Al<sub>3</sub>BC in #194
functional: DFT-PBE
cell volume per atom: 12 Å^3/atom